DFT results

When Ca₄Sr₂SeTe₅ (C2/m, no. 12) is calculated with PBEsol, the mean atomic volume is 32 Å^3/atom. We ran r2SCAN on OsBe₄Ge (F4̄3m, no. 216) (constrained to the Be₄FeGe lattice) and found that its electronic density of states near the Fermi level (within about 0.2 eV) is 0.116 states/eV per atom, its Hill-averaged shear modulus GH is 113.7 GPa, its E_Hill is 300.2 GPa, its second-order elastic constant C11 is 543.0 GPa, its second-order elastic constant C44 is 76.81 GPa and its ν_VRH is 0.320. We ran M06-SX on Ga5Al3Te3Se5 (P3m1) (at 0.5 GPa) and found that its theoretical minimum direct band gap is 1.498 eV. We ran PET-OMAD-S+D3(BJ) (machine-learned potential) on C16H6Cl2N4 (P21/c) (remark: without LO-TO splitting) and found that its highest phonon wavenumber at q = 0 (without LO–TO splitting) is 3107 1/cm. We ran PBEsol on Cd₂Mg₂S₃Se (Cmm2, no. 35) and found that its hole effective mass mh* harmonically averaged over directions is 0.444 m0, its Hill-averaged shear modulus GH is 16.95 GPa, its E_Hill is 46.27 GPa, its ν_VRH is 0.365 and its polycrystalline longitudinal sound velocity is 4.575 km/s. When Hg₄MgSSe₄ (R3m, no. 160) is calculated with HSE06, the theoretical minimum direct band gap is 0.301 eV. We ran PBEsol+SOC on RhIrMnTa (I4̄m2, no. 119) and found that its electronic density of states near the Fermi level (within about 0.4 eV) is 0.848 states/eV per atom, its maximum local spin moment is 2.611 μ_B and its max. abs. orbital moment on a single atom is 0.042 μ_B. We ran r2SCAN on Mg₄CdSe₂Te₃ (C2/m, no. 12) (at 1.5 GPa) and found that its theoretical band-gap energy is 0.9 eV. We ran HSE06 on PtCeSi (I4₁md, no. 109) and found that its theoretical band-gap energy is 0.0 eV. Experimentally, it has a band gap of 0 eV (a metal, no gap). When ST12 Ge is calculated with HSE06, the unit-cell parameter a is 5.937 Å, the unit-cell parameter c is 7.052 Å, the ρ is 5.822 g/cm^3, the average nearest-neighbour interatomic distance is 2.482 Å, the minimum distance from Ge to its nearest neighbors is 2.482 Å and the longest center-to-vertex distance in the Ge coordination polyhedron is 2.510 Å. When Ge (P43212) is measured, a = 5.93, c = 6.98 Å (st12) and the density is 5880 kg/m³ (γ, tP12, metastable, decompressed from high pressure). When Co₆V₅Si (Cmmm, no. 65) is calculated with r2SCAN, the formation energy per atom is -0.3 eV per atom. When Cu₃TiHf (P4mm, no. 99) is calculated with PBEsol, the formation energy per atom is -0.1 eV per atom. When AuAcTeO₆ (P312, no. 149) is calculated with PBEsol, the mean atomic volume is 15 Å^3/atom. When Pb₂InYO₇ (Imma, no. 74) (constrained to the YInRu₂O₇ lattice) is calculated with r2SCAN, the average nearest-neighbour interatomic distance is 2.089 Å and the mean bond length between the Pb site and its 6 nearest neighbours is 2.065 Å. When Al₂Rh₃Fe (P4/mmm, no. 123) (biaxially strained by -2.4% in the (001) plane) is calculated with PBEsol, the net spin moment is 0.7 Bohr magnetons per atom. We ran r²SCAN+D3(BJ) on C₆H₁₁NO₂ (Pna2₁, no. 33) (at 2 GPa) and found that its hole effective mass mh* harmonically averaged over directions is 1.850 m0. We ran PBEsol on ZrMgTe₂ (P6₃/mmc, no. 194) (remark: without LO-TO splitting) and found that its highest phonon wavenumber at q = 0 (without LO–TO splitting) is 282 1/cm. When Cu₂Pd₃W (P4/mmm, no. 123) (biaxially strained by +1% in the (001) plane) is calculated with r2SCAN, the mean atomic volume is 14 Å^3/atom. When Ga₃InTe₂Se₂ (Cm, no. 8) (-1% uniaxial deformation along [010]) is calculated with rev-vdW-DF2, the strain energy Es is 0.594 meV/atom and the uniaxial stress σ (positive in tension) is -0.613 GPa. When CrSr₂O₃H (Immm, no. 71) is calculated with SevenNet-l3i5 (machine-learned potential) (remark: not the ground state), the mean atomic volume is 13 Å^3/atom. We ran vdW-DF2 on CeTeF (P4/nmm, no. 129) and found that its mean atomic volume is 25 Å^3/atom. We ran LDA on ordered Si₀.₅Sn₀.₅ (I4̄m2, no. 119) and found that its electronic density of states near the Fermi level (within about 0.2 eV) is 0.389 states/eV per atom and its average vF is 12.69 10⁵ m/s. When C₆H₆N₂O₂S (P1̄, no. 2) is calculated with rVV10, the me* is 2.52 m0. We ran PBEsol on Al₃GaBP₅ (R3m, no. 160) (biaxially strained by +1% in the (101̄0) plane) and found that its me* is 0.21 m0.